Formula & Space group & Case & Functional & Remark & Result \\
\hline
NiF2(110) surface & - & top Ni atom (originally bonded to 5 F) carrying 2 HCOO (the surface has 2 F fewer), 1.20 nm² cell & r2SCAN+rVV10 & - & Bader charge on Ni 1.44 e; total Bader charge of the ligands -1.28 e; displacement of the Ni atom away from the surface 0.08 Å; bond length from the Ni atom to its nearest bonded surface atom 2.01 Å; number of unbroken bonds between the Ni atom and the surface 4 \\
cubic Y2O3 & Ia-3, #206 & complex of interstitial O and a Ge substitutional on Y (O_i–Ge_Y), charge +1, on the Y site with 6 O at 2.25 to 2.33 Å & r²SCAN & such values missed their lab check & initial-state O 1s core-level shift ΔE_B with respect to the perfect crystal for the atom at 1.0 Å from the defect centre 3.40 eV; initial-state O 1s core-level shift ΔE_B with respect to the perfect crystal for the atom at 2.0 Å from the defect centre 0.93 eV; initial-state O 1s core-level shift ΔE_B with respect to the perfect crystal for the atom at 2.1 Å from the defect centre 2.69 eV; O 1s binding energy shift from the defect-free crystal in the initial-state approximation, for one atom 2.2 Å from the defect centre (lower value of 2 site types at this distance) 0.93 eV; initial-state O 1s core-level shift (CLS, binding-energy scale) from pristine bulk for one atom in the shell 2.2 Å from the defect center, higher in value of the shell's 2 site classes 1.17 eV; initial-state O 1s core-level shift ΔE_B with respect to the perfect crystal for the atom at 2.6 Å from the defect centre 1.20 eV \\
4H-SiC(0001), with one H on each top Si atom & - & band of the rock of CH3 bonded to N (mixed with the antisymmetric deformation of CH3 bonded to N; the highest in wavenumber of 3 such; 3 modes per cell) at the reacting site after the step Si-H* + Hf(NMe2)4 → Si-Hf(NMe2)3* + HNMe2, 1.0 nm² cell & GGA-PBEsol & not checked against measurements; the product may have lower forms; rough, from few k-points & in-plane IR intensity per cell (x + y) 150 km/mol \\
the product complex of the gas-phase ligand exchange Rh(hfac)(CO)2 + BH3 → RhH(CO)2 + BH2OC(CF3)(CHC(CF3)(O)) & - & singlet; hfac: hexafluoroacetylacetonate & ωB97X-D3(BJ) & - & ΔS with respect to the free reactants at 298 K and 1 bar -153.6 J/(mol K); overall charge on the first reactant's atoms by Hirshfeld (stockholder) partitioning 0.17 e \\
H interstitial defect in the vicinity of the monoclinic ZrO2(001)/a-SiO2 interface & - & 0.1 Å into the amorphous SiO2 from interface 1, bonded to 1 O at charge +1, bonded to 1 Si + 1 Zr at charge -1 & HISS & one site in one model; the H stays a proton, with its electrons on the stack's own atoms; a charge may be bound only by the small cell; the same calculation in HSE06 missed its lab check & defect effective U parameter centered on charge state 0 -1.60 eV \\
aqueous [Te(C2H3O2)(OH)3(H2O)2] & - & octahedral, singlet, ligand bound by 1 carboxyl O; ligand, in any protonation state: acetate & B3LYP-D4/C-PCM with 12 explicit outer waters & - & mean length of the Te–O bonds to the ligand's carboxyl donors 2.607 Å; Te–O(H) bond length (avg.) 1.969 Å; mean Te–O(H2O) bond length 2.711 Å; number of hydrogen bonds donated to outer-sphere water molecules 6; number of hydrogen bonds accepted from outer-sphere water molecules 7 \\
amorphous In-Zn oxide (In:Zn = 1:3) & - & O atom (bonded to 4 Zn; 3.26 Å from the defect) at an O vacancy with one H 3.0 Å away (charge -1; as H on metal; the missing O was bonded to 1 In and 3 Zn; the metals nearest to the vacant site are Zn at 1.4 Å, Zn at 1.5 Å, In at 2.1 Å, Zn at 2.5 Å and Zn at 3.2 Å) & r²SCAN & not checked against measurements; a learned potential made the glass; it may ionize in a larger cell; metals trap two of the electrons, and in HSE06 such forms are almost never as stable as charge +1; without the cell's charged background, about 0.2 eV higher per unit of positive charge; with the core hole its sign may differ & initial-state O 1s core-level binding energy shift relative to the O average in the defect-free film 0.41 eV; O 1s binding energy shift in the initial-state approximation, relative to the same atom without the defect -0.19 eV \\
bare Cu(111) & - & O atom (bonded to C and Sn, and to 2 Cu of the surface) of intact adsorbed Sn(OMe)4, coverage 1.14 per nm² & RPBE ΔSCF on r2SCAN+rVV10 geometries & not checked against measurements; partly dissociated, with a bond stretched by over 18% & core-level O 1s binding-energy shift (relative to O bonded to C and Sn in gaseous Sn(OMe)4, after adding the adsorbate-free surface's work function) -2.03 eV \\